HSE06+D3(BJ) predicts that C7H5Br2NO2 (P-1, triclinic) has a calculated electronic band gap of 3.76 eV.
r2SCAN predicts that rock-salt InN has a calculated electronic band gap of 0.42 eV. In experiments on InN (phase not stated), the band gap is 0.7 eV (typical value).
OFR2 predicts that HfIrAu (Cmcm) has a calculated electronic band gap of 0.00 eV.
HSE06 predicts that CaAl2Sb (P4/mmm, tetragonal) has a calculated electronic band gap of 0.00 eV.
r2SCAN predicts that WO3 (P-421m, tetragonal) (+3% shear, axes [110] and [001]) has a calculated electronic band gap of 1.54 eV. Measurements on WO3 (P21/c) find a band gap of 2.7 eV (n-type).
PBEsol gives ZnInGaSe3Te (P1, triclinic) (P1-ordered, unlike-pair fraction 50%) a calculated electronic band gap of 0.81 eV.
HSE06 gives CsSe3 (P-1, triclinic) (+2.4% strain along the [001] axis, no transverse cell relaxation) a calculated electronic band gap of 1.82 eV.
LDA predicts that TaW5Mo4 (P4/mmm, tetragonal) has a calculated electronic band gap of 0.00 eV.
HSE06 predicts that LaAsO4 (I41/amd, tetragonal) (ε_biax = -2% in the (001) plane) has a calculated electronic band gap of 6.11 eV.
evGW0@r²SCAN predicts that B4BiAsSb2 (Amm2, orthorhombic) (ε_biax = +0.8% in the (001) plane) has a calculated electronic band gap of 0.99 eV.
r²SCAN+rVV10 predicts that PdSe (R-3m) has a calculated electronic band gap of 0.00 eV. Experiment gives PdSe (B34, P42/m) a band gap of 0.2 eV (polycrystal, thermal gap, n-type).
TPSS predicts that B2 TiRu (Pm-3m) (-1% uniaxial strain along [111]) has a calculated electronic band gap of 0.00 eV. Measurements on unstrained TiRu (B2, Pm-3m) find a band gap of 0 eV (a metal, no gap).
HSE03 predicts that Zr2HfSn2Se10 (P3m1, trigonal) has a calculated electronic band gap of 0.89 eV.
HSE06 predicts that CuScSeTe (R3m) (-1.5% uniaxial strain along [11-20]) has a calculated electronic band gap of 0.61 eV.
HSE03+SOC predicts that C8H9IN2O3 (P-1, triclinic) has a calculated electronic band gap of 3.93 eV.
HSE06 predicts that Hf3ZrO2Te2 (P3m1) (on the lattice of Hf3ZrC2Te2) has a calculated electronic band gap of 0.00 eV.